Crystal & System & Functional & Remark & Result \\
\hline
wurtzite GaN with Er on 8.33% of the cation sites & stress-free, one quasi-random Ga44Er4N48 cell & HSE06 & not checked against measurements & square of the thickness-mode electromechanical coupling factor k$_t$ 3.3 % \\
amorphous InGaZnO4 of low density (5.24 g/cm³) & Zn atom (neighbours O at 1.89, 1.93, 2.16 and 2.24 Å; nearest metal Ga at 2.70 Å; 2.95 Å from the defect) at an O vacancy (charge +2; the missing O was bonded to 1 In, 1 Ga and 1 Zn; nearest metals In at 2.5 Å, Zn at 2.7 Å, Ga at 2.8 Å, Zn at 3.0 Å and In at 3.1 Å) & r²SCAN & not checked against measurements; a learned potential made the glass; without the cell's charged background, about 0.2 eV higher per unit of positive charge; with the core hole its sign may differ & Zn 1s binding energy shift without final-state effects, relative to the Zn average in the defect-free film 1.03 eV; change in the atom's initial-state Zn 1s binding energy on introducing the defect 0.52 eV \\